{"compound": "SnGeSi3", "space_group": "R-3m", "system": "Bi substituting for Sn, 1 in 6", "method": "hybrid DFT (HSE06)", "calculated maximum gap around the Fermi energy [eV]": 0.359, "calculated HOMO-LUMO energy gap ΔEHL [eV]": 0.000}
{"compound": "Nb3Cr(110) surface", "space_group": "Fm-3m, cubic", "system": "thickness t = 4.5 Å", "method": "DFT (r2SCAN)", "electron work function [eV]": 4.36}
{"compound": "CaNi4O8", "space_group": "R-3m, rhombohedral", "system": "antimony at the nickel position (site 1 of 2), 25% Sb-doped", "method": "DFT (r2SCAN)", "N(E) within ~0.4 eV of EF [states/eV per atom]": 0.067, "spin polarization near EF [%]": 99.73, "total spin moment per cell [μ_B]": 3, "largest single-site spin moment (m_max) [μ_B]": 0.866}
{"compound": "VPt3S8", "space_group": "P-3m1, trigonal", "method": "rVV10", "N(E) within ~0.4 eV of EF [states/eV per atom]": 0.307, "spin polarization near EF [%]": 65.96, "largest single-site spin moment (m_max) [μ_B]": 1.249}
{"compound": "Au4AgSn", "system": "(010)-cut slab, roughly 13 angstroms thick, using the ordered phase's crystallographic axes, outermost gold atoms replaced by indium", "method": "sX-LDA", "calculated electronic band gap [eV]": 0.00}
{"compound": "Nb5WMo4", "space_group": "P4/mmm", "system": "(101) surface, 12.5 Å film", "method": "rev-vdW-DF2", "electron work function [eV]": 3.96}
{"compound": "DyFe4Si2", "space_group": "P42/mnm", "method": "SevenNet-0 (machine-learned potential)", "average volume per atom [Å³/atom]": 13.4}
{"compound": "InGa4AlP6", "space_group": "C2, monoclinic", "method": "HLE17", "calculated maximum gap around the Fermi energy [eV]": 2.008, "calculated HOMO-LUMO energy gap ΔEHL [eV]": 2.008}
{"compound": "BaFeO6I", "space_group": "P312, trigonal", "method": "hybrid DFT (HSE06)", "remark": "not the ground state", "formation energy from the elements [eV per atom]": -1.43}
{"compound": "SrMg5O6", "space_group": "C2/m, monoclinic", "method": "SCAN", "remark": "doubtful: it includes the strain energy of another functional's geometry", "formation energy from the elements [eV per atom]": -2.90}
{"compound": "NpIrSn", "space_group": "P-62m, hexagonal", "system": "antimony at the tin position, 1 out of 9", "method": "DFT-PBEsol", "N(E) within ~0.4 eV of EF [states/eV per atom]": 2.114, "spin polarization near EF [%]": 84.26, "total spin moment per cell [μ_B]": 30.72, "largest single-site spin moment (m_max) [μ_B]": 3.304}
{"compound": "MnIr3(11-20) surface", "space_group": "P-6m2, hexagonal", "system": "thickness t = 5.4 Å", "method": "DFT (r2SCAN)", "remark": "doubtful", "electron work function [eV]": 4.72}
{"compound": "LiAuH2", "space_group": "R-3m", "system": "(11-20) surface, 7.8 Å film", "method": "r²SCAN+D3(BJ)-ATM", "E_vac − E_VBM [eV]": 4.86}
{"compound": "FeCo6Pd", "space_group": "P3m1, trigonal", "method": "HSE12", "remark": "doubtful: the run may have ended in a false, metastable or unconverged electronic or spin state", "net spin moment [μB/atom]": 1.87}
{"compound": "La2GeI2", "space_group": "P-3m1, trigonal", "system": "isolated sheet, 1L", "method": "HLE17", "E_vac − E_VBM [eV]": 6.18}
{"compound": "AlB2-type VB2", "space_group": "P6/mmm, hexagonal", "method": "SCAN", "N(E) within ~0.4 eV of EF [states/eV per atom]": 0.372}
{"compound": "Ga2BiSbO8(100) surface", "space_group": "Cmmm, orthorhombic", "system": "thickness t = 9.7 Å", "method": "DFT-PBEsol", "electron work function [eV]": 7.15}
{"compound": "K2CdGeSe4(100) surface", "space_group": "I-42m, tetragonal", "system": "thickness t = 11.9 Å", "method": "HISS", "calculated electronic band gap [eV]": 3.31}
{"compound": "CuCoCr4S8", "space_group": "F-43m, cubic", "method": "DFT-PBEsol", "remark": "doubtful", "N(E) within ~0.4 eV of EF [states/eV per atom]": 0.402, "spin polarization near EF [%]": 66.71, "largest single-site spin moment (m_max) [μ_B]": 2.455}
{"compound": "CaY2Cu6", "space_group": "P6/mmm", "system": "(10-10) surface, 18.8 Å film", "method": "DFT-PBEsol", "surface energy per unit area [J m⁻²]": 1.45}
{"compound": "Ca2Cu2Ga(010) surface", "space_group": "C2/c, monoclinic", "system": "thickness t = 11.1 Å", "method": "HSE12s", "calculated electronic band gap [eV]": 0.00}
{"compound": "ThPtIn", "space_group": "P-62m, hexagonal", "method": "hybrid DFT (HSE06)", "remark": "doubtful: it includes the strain energy of another functional's geometry", "formation energy from the elements [eV per atom]": -1.15}
{"compound": "lithium azide (LiN3)", "system": "(010) slab, thickness t = 11.5 Å", "method": "PBEsol+D3(BJ)", "remark": "doubtful: it includes the strain energy of another functional's geometry", "surface energy per unit area [J m⁻²]": 0.44}
{"compound": "CoPtSe4", "system": "sheet", "method": "hybrid DFT (HSE06)", "N(E) within ~0.4 eV of EF [states/eV per atom]": 0.389}
{"compound": "La2CeSn3Bi6", "space_group": "C2/m, monoclinic", "method": "DFT-PBEsol", "bulk modulus [GPa]": 61}
{"compound": "NaAlSe2", "space_group": "I4/mcm, tetragonal", "method": "DFT (r2SCAN)", "formation energy from the elements [eV per atom]": -1.21}
{"compound": "SrCaMg4Pt2", "space_group": "Pm, monoclinic", "method": "DFT-PBEsol", "N(E) within ~0.4 eV of EF [states/eV per atom]": 0.522}
{"compound": "Pt2CuZn", "space_group": "I4/mmm, tetragonal", "method": "SOGGA", "N(E) within ~0.2 eV of EF [states/eV per atom]": 0.375, "average vF [10⁵ m/s]": 7.544}
{"compound": "PdSe6Cl2", "space_group": "P21/c", "system": "neutral Se vacancy (site 3 of 3), 36-atom cell", "method": "PBE0-1/3", "calculated maximum gap around the Fermi energy [eV]": 2.835, "calculated HOMO-LUMO energy gap ΔEHL [eV]": 2.835}
{"compound": "Sc2ZrGa2(101) surface", "space_group": "P4/mbm, tetragonal", "system": "thickness t = 12.3 Å", "method": "r²SCAN+SOC", "electron work function [eV]": 3.42}
{"compound": "AuIn8", "space_group": "I4/mmm, tetragonal", "method": "DFT (r2SCAN)", "lattice parameter along the a axis [Å]": 9.913, "cell length c [Å]": 4.536, "density [g/cm^3]": 8.312, "mean nearest-neighbour (NN) spacing [Å]": 3.178, "closest atom–atom distance [Å]": 3.141}
{"compound": "MgFeRhPt(110) surface", "space_group": "F-43m, cubic", "system": "thickness t = 4.3 Å", "method": "HISS", "remark": "doubtful: the cells may be in different spin or electronic states, so their differences needn't come from the stated change", "electron work function [eV]": 4.19}